w-AlN:Yb with Yb at 33.3% of cation sites, stress-free, Al32Yb16N48 SQS supercell, one configuration by PBEsol (remark: the same calculation in r2SCAN+rVV10 missed its lab check) -> ion-clamped dielectric constant perpendicular to c 5.47, εzz^∞ (z ∥ c) 5.67
clean W(110), reaction Si(nPr)Cl3 → SiC3H7Cl* + Cl* + Cl* (in which further bonds part too; Si(nPr)Cl3 = trichloro(propyl)silane), cell footprint 1.13 nm² by r²SCAN+rVV10 (remark: this method missed its lab check on barriers; a lower path may exist) -> activation barrier relative to the adsorbed state 0.36 eV, ETS relative to the separated reactants -0.64 eV
Mo (501) [Im-3m], non-reconstructed, misoriented from the (100) plane by PBEsol (remark: not checked against measurements) -> surface energy γ 3.5 J/m2; vs observed: Mo (Im-3m): mean surface energy = 1.96 J/m² (solid at melting point)
Hf0.5Zr0.5O2:Ba (9.38 cat%) in the monoclinic P21/c phase with compensating V_O on 4.69% of sites, stress-free, Zr15Hf14Ba3O61 SQS supercell, one configuration by PBEsol (remark: not checked against measurements) -> calculated E_gap (counting any defect levels) 3.6 eV
GaAs [F-43m], substitutional As on the Ga sublattice at an anti-phase boundary on (110), laterally displaced from the ideal structure, net charge 0 e (e > 0) by HSE06 on r²SCAN geometries (VASP) (remark: not checked against measurements; the reference site may not be converged) -> E_seg at the site nearest the fault plane, negative for binding -0.415 eV
gas-phase dissociative ionization e⁻ + TiCl4(NMe3) → TiCl4 + NMe3⁺ + 2 e⁻ by PBE0-D3(BJ)//ωB97X-D3(BJ) (remark: not checked against measurements) -> thermochemical threshold at 0 K 8.26 eV
gas-phase reaction Ag(EtCp) → Ag + EtCp by a collision-limit estimate on CCSD(T)//PBE0-D3(BJ) (remark: not checked against measurements) -> log10 of an upper bound on the high-pressure rate constant in s⁻¹ at 200 °C -0.1, log10 of an upper bound on the high-pressure rate constant in s⁻¹ at 300 °C 2.8, log10 of an upper bound on the high-pressure rate constant in s⁻¹ at 400 °C 4.8
OH-terminated α-cristobalite SiO2(101) with 4.9 single Si-OH groups per nm², band of the Si-O stretch of OH bonded to Hf and Si (mixed with the motion of the slab's own bonds; one mode per cell) at the reacting site after the step Hf-O-H* + ZrCl4 → Hf-O-ZrCl3* + HCl (earlier: HfCl4 binds at O-H and loses Cl as HCl, then H2O replaces the grafted group's Cl with OH, releasing HCl (three times)), cell covering 1.6 square nanometres by r²SCAN+rVV10 (remark: such values missed their lab check in r2SCAN+rVV10; the product may have lower forms; less sure, as it couples to atoms that were held) -> wave number (harmonic) 818 1/cm, ω_harm (D in place of H) 790 1/cm
pristine α-Al2O3(0001), reaction HfCl4 → HfCl3* + Cl* (dissociative adsorption), cell cross-section 1.37 nm² parallel to the surface by rev-vdW-DF2//r²SCAN+rVV10 (remark: r2SCAN+rVV10 missed its lab check on barriers) -> Ea from the adsorbed state 0.31 eV, ETS relative to separated reactants -3.64 eV, ΔE‡_rev 0.11 eV
oxygen vacancy occupied by one hydrogen atom in low-density amorphous InGaZnO4 (ρ = 4.75 g/cm³), Ga–H–In bridge in charge state 0, Ga–H 1.63 Å, H–In 1.89 Å, min. H···O separation 2.72 Å by r2SCAN (remark: a learned potential made the glass) -> QB(H) -0.44 e
Ge, interstitial O atom neighboring an interstitial O atom, 0 charge state, lattice parameters fixed at experimental values by r2SCAN (remark: such values missed their lab check; one k-point can split like atoms by about 0.3 eV) -> Ge 2p core-electron binding energy shift ΔCEBE referenced to defect-free bulk (initial-state model, mean of 2 atoms at a distance of 4.1 Å from the defect centre) 0.04 eV, Ge 2p core-electron binding energy shift ΔCEBE referenced to defect-free bulk (initial-state model, mean of 2 atoms at a distance of 4.2 Å from the defect centre) -0.13 eV, Ge 2p core-electron binding energy shift ΔCEBE referenced to defect-free bulk (initial-state model, mean of 2 atoms at a distance of 4.4 Å from the defect centre) 0.01 eV, Ge 2p XPS binding energy shift from the pristine host (initial-state approximation, one atom 5.7 Å away from the defect center) -0.23 eV
first intermediate in the aqueous cleavage of the Ti-O bond of Ti(OH)3-OSi(OH)3 (a cluster model of a silicate of Ti) by HF, 3 further explicit waters, etchant at 1 mol/L, a path on which the metal first binds the new group; at this point: with the bond whole and a new group other than water on the metal by B3LYP-D4/C-PCM -> Ti–O distance to the leaving group 1.814 Å, Ti–F bond distance (new bond) 1.824 Å, angle subtended at the central atom by the added group and the leaving group 123 degrees
AlMe2(OiPr) adsorbed on bare rutile TiO2(110), molecularly adsorbed at 0.87 per nm² by HSE06-D3//r²SCAN+rVV10 (remark: not checked against measurements; depends on the slab's thickness; counts from the monomer, though the vapour can be largely dimers; at best metastable, as a reacted form is lower in r2SCAN+rVV10) -> adsorption energy, defined as E(adsorbate/surface) − E(surface) − E(free adsorbate) -2.93 eV
Si0.5Ge0.5(100)-(2×1) with one H per dimer atom, etch step (*Ge)2(*GeH)SiH + HCl(g) → (*Ge)2SiHCl + *GeH2 (HCl breaking the Si-Ge dimer bond), site with one Si atom initially bonded to one H (1.49 Å) and three Ge (2.38, 2.39, 2.44 Å), 1.22 nm² surface cell by r²SCAN+rVV10 (remark: one random arrangement of the alloy) -> zero-point energy contribution to the activation energy from the adsorbed state -0.04 eV, difference in zero-point vibrational energy between the transition state and the separated reactants -0.03 eV, zero-point correction to the adsorption energy before reaction 0.01 eV, change in zero-point energy from the separated reactants to the product 0.06 eV
gas-phase reaction SnMe3(OiPr) → SnHMe3 + Me2CO by transition-state theory on ωB97M-V//PBE0-D3(BJ) (remark: not checked against measurements) -> log10[k∞(200 °C)/s⁻¹] -9.3, log10[k∞(300 °C)/s⁻¹] -5.4, log10[k∞(400 °C)/s⁻¹] -2.6
AlN, antisite N on the Al sublattice, charge -1, spin 1/2, about Cs symmetry, nucleus: Al with 4 N at 1.89 to 1.90 Å, 5.89 Å from the atom with the most spin, mean of 2 alike by DD-PBE0 on HSE06 geometries -> e²qQ/h of ²⁷Al 1.78 MHz, Voronoi atomic spin population ρ 0.001 electrons
single HF molecule on freestanding graphene with a pore formed by removing one six-carbon ring and substituting N for the 6 edge atoms by r²SCAN+rVV10 (remark: r2SCAN+rVV10 missed its lab check on the few such cases measured) -> adsorption energy E_ads in the physisorbed state (negative when bound) -0.560 eV, ΔE‡ for passage through the sheet from the physisorption well 0.38 eV
single Cu adatom on Ta(110) with Pb in a quarter of its top layer by transition-state theory on r²SCAN+rVV10 (remark: not checked against measurements; the added element's arrangement is assumed; the prefactor is assumed, and may be tenfold off) -> single-path rate of place exchange between adatom and surface atom at 25 °C 0.0077 s⁻¹, single-path rate of place exchange between adatom and surface atom at 100 °C 6.5 s⁻¹, single-path rate of place exchange between adatom and surface atom at 250 °C 14000 s⁻¹, single-path rate of place exchange between adatom and surface atom at 400 °C 990000 s⁻¹
amorphous multicomponent oxide with In, Ga and Zn cations in a mole ratio of 5:1:3, O atom (bonded to 3 In and 1 Zn at 1.97 to 2.28 Å), defect-free, melt-quenched sample 4 by r²SCAN with semicore states (remark: such values missed their lab check; a learned potential made the glass) -> ¹⁷O QCC (C_Q) 2.30 MHz
interstitial F in non-crystalline In-Zn oxide of metal ratio In:Zn = 1:2, site occupied as fluoride at defect charge -1, F lying 2.13 and 2.14 Å from two Zn cations and 2.49 Å from one In, electron chemical potential at the CBM, ½F2 reference state by DD-PBE0 (remark: a learned potential made the glass; not checked against measurements; one site in one model) -> E^f (q = -1) -3.58 eV
free pair of neutral carbon and zirconium atoms, most stable electronic state found within the spin-unrestricted approach by scalar-relativistic r²SCAN -> expectation value of the total spin-squared operator S² at r = 0.125 Å 2.00, expectation value of the total spin-squared operator S² at r = 0.15 Å 2.00, expectation value of the total spin-squared operator S² at r = 0.2 Å 2.00, expectation value of the total spin-squared operator S² at r = 0.25 Å 2.00, expectation value of the total spin-squared operator S² at r = 0.3 Å 6.00, expectation value of the total spin-squared operator S² at r = 0.35 Å 6.00
aqueous cleavage of the Si-H bond of Si(OSiH3)3-H (a cluster model of silicon's native oxide) by water, extra explicit H2O: 3, medium: pure water, mechanism: associative by r²SCAN-D4/SMD//B3LYP-D4 (remark: this method missed its lab check; the change with temperature is unreliable) -> per-bond log10 TST rate (rate in s⁻¹) in water alone at T = 80 °C -1.6, per-bond log10 TST rate (rate in s⁻¹) in water alone at T = 160 °C -0.6
bare Ru(0001), C atom (in C12H13Ru; bonded to 2 H and 2 C; one of 2 alike) of reacted (benzene)(1,3-cyclohexadiene)ruthenium (split into C12H13Ru (on Ru) and H (on Ru)), coverage 0.99 per nm² by r²SCAN ΔSCF on r²SCAN+rVV10 geometries (remark: not checked against measurements; other products may be lower) -> initial-state part of the C 1s shift (relative to C bonded to 2 H and 2 C in gaseous Ru(C6H6)(chd), after adding the adsorbate-free surface's work function) 1.91 eV
amorphous multicomponent oxide with In, Ga and Zn cations in a mole ratio of 4:2:3, O atom (bonded to 3 In and 1 Zn; 2.70 Å from the defect) at an O vacancy holding one H (charge -1; as H on metal; the missing O was bonded to 2 In and 1 Zn; nearest metals In at 1.7 Å, In at 2.1 Å, Zn at 2.1 Å, In at 3.4 Å and In at 3.5 Å) by r2SCAN (remark: such values missed their lab check; a learned potential made the glass; metals trap two of the electrons, and in HSE06 such forms are almost never as stable as charge +1) -> ¹⁷O QCC (C_Q) 1.75 MHz, EFG tensor asymmetry 0.68